Si(100)-(2×1), with one F on each dimer atom, surface Si atom (bonded to F and 2 Si, and to O of the adsorbate; 1.4 Å below the adsorbate-free surface's top heavy atom) beside reacted CO2 (inserted into a surface Si-Si bond), coverage 0.85 per nm² by r2SCAN+rVV10 (remark: other products may be lower) => bond length Si-F 1.60 Å, bond length Si-Si 2.35 Å, bond length Si-O (to the adsorbate) 1.65 Å